First-principles data

Task: estimate the PET-MAD-S 1.6+D3(BJ) (machine-learned potential) result for RhBr3 in C2/m (at 4 GPa).
Answer: atomic volume 23 Å³/atom

Task: estimate the DFT-HSE06 result for Ca₂Rh₃Ni in R3̄m, rhombohedral (uniaxial strain ε = -2% along [11̄00]).
Answer: atomic volume 17 Å³/atom